| formula | symmetry | case | functional | remark | result |
|---|---|---|---|---|---|
| Pt3B | P6322 | - | r2SCAN meta-GGA | - | density of states N(E) averaged over approximately EF ± 0.4 eV 0.387 states/eV per atom |
| BaCaNi2Si2 | P4mm | Lu substituting for Ba, 1 in 4 | rev-vdW-DF2 | doubtful: it includes the strain energy of another functional's geometry | substitution energy E_sub -0.26 eV |
| PbCd4SeTe4 | Fmmm | - | GGA-PBEsol | - | mean atomic volume 27.3 Å3/atom |
| LiLaC2N4 | P21/m | Cd on the Li site, 1 in 4 | DFT-LDA | doubtful: it includes the strain energy of another functional's geometry | substitution energy E_sub 4.25 eV |
| CdNbVO6 | Amm2 | - | SCAN | doubtful | harmonic mean of the directional hole effective masses 2.194 m₀ |
| Y2Ga2I5Cl3 | P1 | - | rVV10 | - | harmonic mean of the directional hole effective masses 0.682 m₀; Hill-averaged shear modulus GH 6.33 GPa; VRH-averaged elastic modulus E 16.39 GPa; highest Γ-point phonon frequency of the simulation cell 266.0 cm-1; ΔE_mix vs. C2/m YGaI4 and C2/m YGaCl4 10.73 meV per atom; Hill-averaged Poisson ratio 0.295 |
| (110) InSnBi surface | F-43m | 12.9 Å film | GGA-PBEsol | - | density of states N(E) averaged over approximately EF ± 0.2 eV 0.442 states/eV per atom |
| ordered Mg0.25Hg0.75Te | R3m | Cd on the Hg site (site 2 of 3), 16.7% Cd | PBEsol+D3(BJ) | - | calculated widest band gap in the vicinity of the Fermi level 0.224 eV; calculated E_LUMO − E_HOMO 0.224 eV |